gaseous OsO2, name: osmium dioxide; ωB97X-D3(BJ); center-to-ligand Os-O separation: 1.681 Å; oxygen–osmium–oxygen angle: 134 degrees
AsIn, C substitutional on In (C$_\text{In}$), charge +1; HSE06 (partly with r²SCAN force constants) + T-matrix (remark: not checked against measurements; the defect's scattering is probably a little low; a weak resonance can come from the cell's size; from a small supercell, whose images affect the defect strongly); phonon-scattering resonance frequency f$_{res}$: 2.7 THz
gas-phase reaction TaF(OH)4 → Ta(OH)4 + F; PBE0-D3(BJ); R(Ta-F_LG) in the reactant, LG = leaving group: 1.933 Å; total Mayer-Wiberg bond order to the leaving ligand: 0.65; k$_{rel}$ (relaxed force constant) of the bond undergoing dissociation: 314 N/m; Bader charge of the leaving ligand in the reactant: -0.74 e; vertical electronic dissociation energy (unrelaxed fragments): 689 kJ/mol
amorphous indium gallium oxide with an atomic In:Ga ratio of 1:2, Ga atom (bonded to 5 O; to 4 O without the defect; 3.51 Å from the defect) at an O vacancy holding one H (charge -1; as H on metal; the missing O was bonded to 2 In and 2 Ga; nearest metals Ga at 1.9 Å, Ga at 2.4 Å, In at 2.5 Å, In at 2.6 Å and In at 2.7 Å); r2SCAN meta-GGA (remark: such values missed their lab check; a learned potential made the glass; metals trap two of the electrons, and in HSE06 such forms are almost never as stable as charge +1); ⁷¹Ga C_Q: -16.5 MHz; asymmetry η$_Q$ of the quadrupole coupling tensor: 0.27
reaction [RuF5]2(g) + 11 SiH2I2(g) → Ru2Si3(s) + 5/2 SiF4(g) + 11/2 SiI4(g) + 11 H2(g); rev-vdW-DF2 (remark: this method missed its lab check, putting depositions too far uphill); ΔE$_{rxn}$ (electronic): -23.40 eV; Gibbs reaction energy at 200 °C, all gases at 1 bar each: -26.26 eV; Gibbs reaction energy at 300 °C, all gases at 1 bar each: -26.79 eV; Gibbs reaction energy at 400 °C, all gases at 1 bar each: -27.33 eV
2-atom Ir cluster on the TiN(111) surface terminated with a monolayer of NH substituting for the next N layer, lowest form found, unreacted with the surface; r²SCAN+rVV10 (remark: this method missed its lab check; rests on an intact structure that is metastable against reacting with the surface; an idealized termination); E$_b$/n relative to isolated adatoms (positive = attractive): 0.43 eV; adatom detachment energy (one atom, final state an isolated adatom): 0.87 eV; per-atom energy with the bulk metal as zero: 4.14 eV; binding energy per atom relative to free atoms (positive = bound): 3.44 eV
monoclinic P21/c phase of HfO$_2$ with 1.56% of the O atoms removed for charge compensation and 6.25% of the cations replaced by Al, layer by layer, in adjacent cation planes normal to the b axis of the ferroelectric phase, stress-free, Hf30Al2O63 cell; r²SCAN+rVV10 (remark: not checked against measurements); calculated bandgap energy (counting any defect levels): 4.3 eV
polar orthorhombic (Pca21) HfO2 with B on 12.5% of the cation sites and compensating vacancies on 3.12% of the O sites, stress-free, one quasi-random Hf28B4O62 cell; r²SCAN+rVV10; effective coordination number of boron: 3.0; average bond length of B: 1.385 Å; effective coordination number of hafnium: 6.5; average bond length of Hf: 2.122 Å; effective coordination number of oxygen: 2.8; average bond length of O: 1.973 Å
CHCN adsorbed on the Cu(111) surface; rev-vdW-DF2; d$_{min}$(C–Cu), adsorbate C to surface Cu: 2.02 Å; d$_{min}$(N–Cu), adsorbate N to surface Cu: 2.08 Å; d_C–H of the adsorbed species: 1.09 Å; C–C bond distance in the adsorbate: 1.37 Å; d_C–N of the adsorbed species: 1.23 Å
isolated neutral H–Br atom pair, lowest electronic state found, spin-unrestricted; scalar-relativistic r²SCAN; total spin squared ⟨S²⟩ at an interatomic distance of 0.25 Å: 0.00; total spin squared ⟨S²⟩ at an interatomic distance of 0.3 Å: 0.00; total spin squared ⟨S²⟩ at an interatomic distance of 0.35 Å: 0.00; total spin squared ⟨S²⟩ at an interatomic distance of 0.4 Å: 0.00; total spin squared ⟨S²⟩ at an interatomic distance of 0.45 Å: 0.00; total spin squared ⟨S²⟩ at an interatomic distance of 0.5 Å: 0.00
Si0.5Ge0.5(100)-(2×1), with one H on each dimer atom, then modified (added HCl: 2.4 per nm²), recoil ejection of GeH2 from the surface, kick along the outward normal to the group GeH2 as a whole, which has 2 Ge-Ge bonds to the surface and whose Ge lies 3.11 Å below the highest atom, 1.22 nm² cell at 0 K, one trajectory after a recoil of 5.174 eV; r²SCAN molecular dynamics; instantaneous restoring force experienced by the GeH$_2$ moiety at time 16.19 fs: 2.87 eV/Å; instantaneous restoring force experienced by the GeH$_2$ moiety at time 31.59 fs: 3.23 eV/Å; instantaneous restoring force experienced by the GeH$_2$ moiety at time 53.59 fs: 2.78 eV/Å; instantaneous restoring force experienced by the GeH$_2$ moiety at time 91.53 fs: 0.97 eV/Å; instantaneous restoring force experienced by the GeH$_2$ moiety at time 146.98 fs: -0.24 eV/Å; instantaneous restoring force experienced by the GeH$_2$ moiety at time 196.54 fs: 0.14 eV/Å
*CH$_2$OH → *HCHO + *H on CoSi$_2$(111) (Si-terminated); harmonic transition-state theory on rev-vdW-DF2 (remark: this method missed its lab check on barriers); log₁₀ of the forward rate constant k$_f$ (s⁻¹) at 200 °C: 5.8; log₁₀ of the forward rate constant k$_f$ (s⁻¹) at 300 °C: 6.9; log₁₀ of the forward rate constant k$_f$ (s⁻¹) at 400 °C: 7.7; log10 of the reverse reaction rate per site in s⁻¹ at unit coverages and 300 °C: 3.8
amorphous InGaZnO$_4$ with a low mass density of 4.75 g cm⁻³, Zn atom (neighbours O at 1.96, 2.01, 2.02 and 2.03 Å; nearest metal Zn at 2.80 Å; 5.07 Å from the defect) at an O vacancy holding one H (charge 0; as H on metal; the missing O was bonded to 1 In, 1 Ga and 1 Zn; nearest metals In at 1.8 Å, Zn at 2.0 Å, Ga at 2.3 Å, In at 3.7 Å and Zn at 4.1 Å); r2SCAN meta-GGA (remark: not checked against measurements; a learned potential made the glass; the isotropic part lacks core polarization; this form is never the stable one in HSE06); A$_{iso}$(⁶⁷Zn): 10.6 MHz; ⁶⁷Zn HFC tensor principal value of least magnitude: 9.7 MHz; ⁶⁷Zn hyperfine tensor eigenvalue of second-largest magnitude: 10.1 MHz; principal value of A(⁶⁷Zn) with the largest magnitude: 12.1 MHz
OH-covered m-HfO$_2$(001) with 7.6 nm⁻² bridge-bonded OH, 1.05 nm² cell; HSE06//r²SCAN+rVV10; valence band edge of the top half of the slab, referenced to the vacuum level: -7.85 eV; conduction band edge of the slab's upper half on the absolute (vacuum) scale: -1.85 eV
wurtzite AlN with In on 50% of the cation sites, stress-free, one quasi-random Al24In24N48 cell; r2SCAN meta-GGA; piezoelectrically stiffened longitudinal sound velocity along the c axis: 7.56 km s⁻¹
α-cristobalite SiO$_2$(101) slab bearing 4.9 single silanols (≡Si-OH) per square nanometer of surface, band of the Si-O stretch of OH bonded to In and Si (mixed with the motion of the slab's own bonds; one mode per cell) at the reacting site after the step O-H* + InMe3 → O-InMe2* + CH4, 1.6 nm² cell; rev-vdW-DF2 (remark: not checked against measurements; the product may have lower forms); out-of-plane IR intensity per cell: 56 km/mol